{"formula": "NdGaTe2", "sg": "P21/m", "xc": "r2SCAN+rVV10", "theoretical density [g/cm^3]": 6.90, "energy relative to the most stable decomposition products [meV per atom]": 23}
{"formula": "wurtzite MgTe", "xc": "r2SCAN+rVV10", "theoretical density [g/cm^3]": 3.77, "energy relative to the most stable decomposition products [meV per atom]": -494, "atomization energy per atom [eV per atom]": 3.18, "experiment": "density 3.86 g/cm³ (wurtzite, calculated density); MgTe (phase not stated): cohesive energy 571 kJ/mol, or 2.96 eV per atom (heats of formation)"}
{"formula": "Sr2CuB2O6", "sg": "P21/c", "xc": "r2SCAN+U", "theoretical density [g/cm^3]": 4.36, "energy relative to the most stable decomposition products [meV per atom]": -10}
{"formula": "Ca3Fe2Zr2SiO12", "sg": "I41/acd", "xc": "r2SCAN+U", "theoretical density [g/cm^3]": 4.19, "energy relative to the most stable decomposition products [meV per atom]": -9}
{"formula": "VHfSi", "sg": "P4/nmm", "xc": "DFT-r2SCAN", "theoretical density [g/cm^3]": 8.98, "energy relative to the most stable decomposition products [meV per atom]": -87, "density of states at the Fermi energy [per eV per atom]": 0.39}
{"formula": "Ga4Rh4Ca3", "sg": "I-43m", "xc": "DFT-PBEsol", "theoretical density [g/cm^3]": 6.24, "energy relative to the most stable decomposition products [meV per atom]": 36, "density of states at the Fermi energy [per eV per atom]": 0.38}
{"formula": "K3TbP2O8", "sg": "P21/m", "xc": "DFT-r2SCAN", "theoretical density [g/cm^3]": 3.99, "energy relative to the most stable decomposition products [meV per atom]": -45}
{"formula": "ordered ZnTe0.125Se0.875", "sg": "F-43m", "xc": "DFT-r2SCAN", "theoretical density [g/cm^3]": 5.33, "energy relative to the most stable decomposition products [meV per atom]": 13, "atomization energy per atom [eV per atom]": 2.79}
{"formula": "LaNiAg", "sg": "Cmcm", "xc": "DFT-r2SCAN", "theoretical density [g/cm^3]": 7.96, "energy relative to the most stable decomposition products [meV per atom]": 20, "atomization energy per atom [eV per atom]": 4.08, "density of states at the Fermi energy [per eV per atom]": 0.72}
{"formula": "RuBiO5", "sg": "P1", "xc": "r2SCAN+rVV10", "theoretical density [g/cm^3]": 5.86, "energy relative to the most stable decomposition products [meV per atom]": 159, "atomization energy per atom [eV per atom]": 4.25}
{"formula": "Sc8N5", "sg": "R-3m", "xc": "DFT-r2SCAN", "theoretical density [g/cm^3]": 3.77, "energy relative to the most stable decomposition products [meV per atom]": 28, "atomization energy per atom [eV per atom]": 5.99, "density of states at the Fermi energy [per eV per atom]": 0.48}
{"formula": "B1 GaN", "xc": "DFT-r2SCAN", "theoretical density [g/cm^3]": 7.42, "energy relative to the most stable decomposition products [meV per atom]": 475, "atomization energy per atom [eV per atom]": 3.99, "experiment": "GaN (P63mc): cohesive energy 901 kJ/mol (heats of formation); GaN (wurtzite, P63mc): density 6.095 g/cm³ (300 K)"}
{"formula": "orthorhombic TiCaO3", "xc": "DFT-r2SCAN", "theoretical density [g/cm^3]": 4.05, "atomization energy per atom [eV per atom]": 6.51, "experiment": "density 3.98 g/cm³ (perovskite)"}
{"formula": "ZnNi2B", "sg": "C2/m", "xc": "DFT-r2SCAN", "theoretical density [g/cm^3]": 8.15, "energy relative to the most stable decomposition products [meV per atom]": 1, "atomization energy per atom [eV per atom]": 4.53, "density of states at the Fermi energy [per eV per atom]": 0.34}
{"formula": "In4Ag5K2", "sg": "Fmmm", "xc": "DFT-r2SCAN", "theoretical density [g/cm^3]": 6.36, "energy relative to the most stable decomposition products [meV per atom]": 47, "atomization energy per atom [eV per atom]": 2.43, "density of states at the Fermi energy [per eV per atom]": 0.36}
{"formula": "SmMo6S8", "sg": "R-3", "xc": "DFT-r2SCAN", "theoretical density [g/cm^3]": 5.91, "energy relative to the most stable decomposition products [meV per atom]": -42, "density of states at the Fermi energy [per eV per atom]": 0.38}
{"formula": "Hf2ZrGaN", "sg": "Cmcm", "xc": "DFT-r2SCAN", "theoretical density [g/cm^3]": 10.65, "energy relative to the most stable decomposition products [meV per atom]": 5, "atomization energy per atom [eV per atom]": 6.35, "density of states at the Fermi energy [per eV per atom]": 0.49}
{"formula": "Mn2YB6", "sg": "Immm", "xc": "DFT-r2SCAN", "theoretical density [g/cm^3]": 5.33, "energy relative to the most stable decomposition products [meV per atom]": 5, "atomization energy per atom [eV per atom]": 5.86, "density of states at the Fermi energy [per eV per atom]": 0.18}
{"formula": "Ba2CoSe3O9", "sg": "P-1", "xc": "r2SCAN+U", "theoretical density [g/cm^3]": 4.76, "energy relative to the most stable decomposition products [meV per atom]": 5}
{"formula": "SnZnAg2S4", "sg": "I-42m", "xc": "r2SCAN+rVV10", "theoretical density [g/cm^3]": 4.86, "energy relative to the most stable decomposition products [meV per atom]": 27, "atomization energy per atom [eV per atom]": 3.42, "experiment": "SnZnAg2S4 (pirquitasite, I-4): density 4.822 g/cm³ (X-ray density, natural mineral)"}
{"formula": "ordered Hg0.75Cd0.25Te", "sg": "P-43m", "xc": "r2SCAN+rVV10", "theoretical density [g/cm^3]": 7.32, "energy relative to the most stable decomposition products [meV per atom]": 4, "atomization energy per atom [eV per atom]": 1.94}
{"formula": "Co4Y3", "sg": "Immm", "xc": "DFT-r2SCAN", "theoretical density [g/cm^3]": 6.16, "energy relative to the most stable decomposition products [meV per atom]": 22, "atomization energy per atom [eV per atom]": 4.57, "density of states at the Fermi energy [per eV per atom]": 0.23}
{"formula": "V2P", "sg": "Pnma", "xc": "DFT-r2SCAN", "theoretical density [g/cm^3]": 5.86, "energy relative to the most stable decomposition products [meV per atom]": -9, "atomization energy per atom [eV per atom]": 5.11, "density of states at the Fermi energy [per eV per atom]": 0.64}
{"formula": "Pd2Al13", "sg": "I4/m", "xc": "DFT-r2SCAN", "theoretical density [g/cm^3]": 3.75, "energy relative to the most stable decomposition products [meV per atom]": 133, "atomization energy per atom [eV per atom]": 3.80, "density of states at the Fermi energy [per eV per atom]": 0.33}